Computed values

Si–Si bond oxidation in Si(SiH3)(OH)2-SiH3 (Si cluster model) by aqueous HO2⁻, no further explicit waters, etchant at 1 mol/L, multistep oxidation / LC-ωPBE-D3(BJ)/SMD//B3LYP-D4 (remark: this method missed its lab check; with so few waters the separated reactants lie too high, so the etchant seems too reactive) / Gibbs free energy of the reactant complex relative to the separated reactants at 25 °C: -24.6 kJ mol⁻¹ / G(TS1) − G(separated reactants) for Si–O bond formation with H transfer at 25 °C: 5.8 kJ mol⁻¹ / Gibbs free energy change for forming the intermediate adduct from the separated reactants at 25 °C: -24.1 kJ mol⁻¹ / Gibbs free energy of TS2 (Si–O bond formation, Si–Si and O–O bond cleavage) relative to the separated reactants at 25 °C: 3.4 kJ mol⁻¹ / product-complex free energy at 25 °C, referenced to the free reactants: -564.7 kJ mol⁻¹